We ran r²SCAN+rVV10 on AsS₂ (space group P2₁) (at 300 K) and found that its cutoff frequency for 50% of the phonon heat transport is 33 1/cm and its cutoff frequency for 90% of the phonon heat transport is 63 1/cm. We ran r²SCAN+rVV10 on CuIn₅Se₄S₄ (space group P4̄2m) (at 300 K) and found that its cutoff frequency for 50% of the phonon heat transport is 33 1/cm and its cutoff frequency for 90% of the phonon heat transport is 68 1/cm. When spinel Co₂SiO₄ (at 300 K) is calculated with r²SCAN+U, the cutoff frequency for 50% of the phonon heat transport is 95 1/cm and the cutoff frequency for 90% of the phonon heat transport is 212 1/cm. When Ga2SiS (space group I-42d) (at 300 K) is calculated with DFT (r2SCAN), the cutoff frequency for 50% of the phonon heat transport is 46 1/cm and the cutoff frequency for 90% of the phonon heat transport is 109 1/cm. When Na3GaB4O9 (space group P21/m) (at 300 K) is calculated with DFT (r2SCAN), the cutoff frequency for 50% of the phonon heat transport is 58 1/cm and the cutoff frequency for 90% of the phonon heat transport is 129 1/cm. We ran r²SCAN+rVV10 on KDy₂Cl₇ (space group P2₁/c) (at 300 K) and found that its cutoff frequency for 50% of the phonon heat transport is 30 1/cm and its cutoff frequency for 90% of the phonon heat transport is 111 1/cm. When tavorite LiCo(SO₄)F (at 600 K) is calculated with r²SCAN+U, the cutoff frequency for 50% of the phonon heat transport is 58 1/cm and the cutoff frequency for 90% of the phonon heat transport is 214 1/cm. We ran DFT (r2SCAN) on VAsO4 (space group P21/c) (at 300 K) and found that its cutoff frequency for 50% of the phonon heat transport is 103 1/cm and its cutoff frequency for 90% of the phonon heat transport is 392 1/cm. We ran DFT (r2SCAN) on BeAl2SiN4 (space group I-42m) (at 600 K) and found that its cutoff frequency for 50% of the phonon heat transport is 200 1/cm and its cutoff frequency for 90% of the phonon heat transport is 393 1/cm. We ran r²SCAN+rVV10 on B1 CaSe (at 600 K) and found that its cutoff frequency for 50% of the phonon heat transport is 86 1/cm and its cutoff frequency for 90% of the phonon heat transport is 135 1/cm. We ran DFT (r2SCAN) on gamma-Li₂BeSiO₄ (at 300 K) and found that its cutoff frequency for 50% of the phonon heat transport is 90 1/cm and its cutoff frequency for 90% of the phonon heat transport is 213 1/cm. When Li₂O (space group Pnma) (at 300 K) is calculated with DFT (r2SCAN), the cutoff frequency for 50% of the phonon heat transport is 129 1/cm and the cutoff frequency for 90% of the phonon heat transport is 404 1/cm. We ran r²SCAN+U on FeAl(BO₃)₂ (space group R3̄) (at 300 K) and found that its cutoff frequency for 50% of the phonon heat transport is 135 1/cm and its cutoff frequency for 90% of the phonon heat transport is 336 1/cm. We ran r²SCAN+U on SrCaMnGaO₅ (space group C2) (at 600 K) and found that its cutoff frequency for 50% of the phonon heat transport is 63 1/cm and its cutoff frequency for 90% of the phonon heat transport is 311 1/cm. We ran r²SCAN+rVV10 on ordered Ba₂AuAs₀.₅P₀.₅ (space group P2/m) (at 300 K) and found that its cutoff frequency for 50% of the phonon heat transport is 31 1/cm and its cutoff frequency for 90% of the phonon heat transport is 73 1/cm. When ZnWO₄ (space group P2/c) (at 300 K) is calculated with DFT (r2SCAN), the cutoff frequency for 50% of the phonon heat transport is 71 1/cm and the cutoff frequency for 90% of the phonon heat transport is 350 1/cm. We ran DFT (r2SCAN) on Rb₂Ti₆O₁₃ (space group C2/m) (at 300 K) and found that its cutoff frequency for 50% of the phonon heat transport is 69 1/cm and its cutoff frequency for 90% of the phonon heat transport is 301 1/cm. We ran DFT (r2SCAN) on FeB (space group Cmcm) (at 600 K) and found that its cutoff frequency for 50% of the phonon heat transport is 150 1/cm and its cutoff frequency for 90% of the phonon heat transport is 217 1/cm. When Sr3NF3 (space group Pm-3m) (at 300 K) is calculated with DFT (r2SCAN), the cutoff frequency for 50% of the phonon heat transport is 54 1/cm and the cutoff frequency for 90% of the phonon heat transport is 195 1/cm. We ran r²SCAN+rVV10 on ordered Ba₀.₅Sr₀.₅S (space group P4/nmm) (at 300 K) and found that its cutoff frequency for 50% of the phonon heat transport is 46 1/cm and its cutoff frequency for 90% of the phonon heat transport is 108 1/cm. We ran DFT (r2SCAN) on SrGaGeH (space group P3m1) (at 300 K) and found that its cutoff frequency for 50% of the phonon heat transport is 74 1/cm and its cutoff frequency for 90% of the phonon heat transport is 129 1/cm. We ran DFT (r2SCAN) on SnSi2As4 (space group P-42m) (at 300 K) and found that its cutoff frequency for 50% of the phonon heat transport is 53 1/cm and its cutoff frequency for 90% of the phonon heat transport is 111 1/cm. When Mg2CoTa2O8 (space group C2/c) (at 600 K) is calculated with r²SCAN+U, the cutoff frequency for 50% of the phonon heat transport is 58 1/cm and the cutoff frequency for 90% of the phonon heat transport is 357 1/cm. We ran r²SCAN+rVV10 on Ca₃SbP (space group Pmmn) (at 300 K) and found that its cutoff frequency for 50% of the phonon heat transport is 65 1/cm and its cutoff frequency for 90% of the phonon heat transport is 199 1/cm. When Ba₃Fe₂NbO₉ (space group P3̄m1) (at 300 K) is calculated with r²SCAN+U, the cutoff frequency for 50% of the phonon heat transport is 75 1/cm and the cutoff frequency for 90% of the phonon heat transport is 271 1/cm. When MnB4O7 (space group Cmcm) (at 600 K) is calculated with r²SCAN+U, the cutoff frequency for 50% of the phonon heat transport is 116 1/cm and the cutoff frequency for 90% of the phonon heat transport is 466 1/cm. When Sr₂CoO₂Cl₂ (space group I4/mmm) (at 300 K) is calculated with r²SCAN+U, the cutoff frequency for 50% of the phonon heat transport is 76 1/cm and the cutoff frequency for 90% of the phonon heat transport is 244 1/cm. We ran DFT (r2SCAN) on Ca₃RuO₆ (space group R3̄) (at 300 K) and found that its cutoff frequency for 50% of the phonon heat transport is 66 1/cm and its cutoff frequency for 90% of the phonon heat transport is 151 1/cm. When BaGa₂Se₂S₂ (space group Cccm) (at 600 K) is calculated with r²SCAN+rVV10, the cutoff frequency for 50% of the phonon heat transport is 39 1/cm and the cutoff frequency for 90% of the phonon heat transport is 151 1/cm. We ran DFT (r2SCAN) on PrAlO3 (space group R-3c) (at 300 K) and found that its cutoff frequency for 50% of the phonon heat transport is 121 1/cm and its cutoff frequency for 90% of the phonon heat transport is 479 1/cm. When FeInTeO₆ (space group P4₂nm) (at 300 K) is calculated with r²SCAN+U, the cutoff frequency for 50% of the phonon heat transport is 75 1/cm and the cutoff frequency for 90% of the phonon heat transport is 165 1/cm. When CoRu₇ (space group P6̄m2) (at 300 K) is calculated with DFT (r2SCAN), the cutoff frequency for 50% of the phonon heat transport is 148 1/cm and the cutoff frequency for 90% of the phonon heat transport is 206 1/cm.